Computed values

Task: estimate the r2SCAN+SOC result for GaAl4PSb4 (R3m).
Answer: volume 27.4 Å³ per atom

Task: estimate the PBEsol result for tetragonal BaZnCd3 (I4mm).
Answer: formation energy -0.23 eV per atom

Task: estimate the r²SCAN result for tetragonal Na2TlPSe4 (I-42m) (under 2 GPa).
Answer: lattice constant a 7.299 Å, lattice constant c 7.892 Å, density 4.718 g/cm³, mean distance to the nearest neighbour 2.492 Å, shortest distance from Tl to its first shell of neighbours 3.330 Å and longest distance from Tl to its first shell of neighbours 4.148 Å

Q: What does LDA give for RbKZn2Sb2 (P-3m1)?
A: The electron effective mass is 0.06 electron masses.

Q: What does r²SCAN give for Hf2Ti3Mn (R-3m)?
A: The density of states within about 0.2 eV of the Fermi level is 1.207 states/eV per atom.

Q: What does PBEsol give for tetragonal CuGeAs2 (I-42d) (remark: without LO-TO splitting)?
A: The highest zone-center phonon is 254 cm⁻¹.

Q: What does PET-OMat-S (machine-learned potential) give for orthorhombic DyWO4 (Cmmm)?
A: The volume is 13.6 Å³ per atom.

Task: estimate the r2SCAN+D3(BJ) result for cubic ordered Sr0.5Ca0.5Sc2O4 (F-43m).
Answer: static dielectric constant 16.9